{"compound": "tetragonal Ga2MgPd5", "space_group": "I4/mmm", "system": "neutral V_Pd defect (next to 4 Ga, 2 Mg and 6 Pd), 32-atom simulation cell, with respect to the elemental phases", "method": "r2SCAN+SOC", "defect formation enthalpy ΔHf [eV]": 1.49}